Computed values

* orthorhombic Mo2Ta3W (space group Amm2), -0.75% strain applied along the [010] axis: EAM (force field) cell volume per atom 16.7 Å3/atom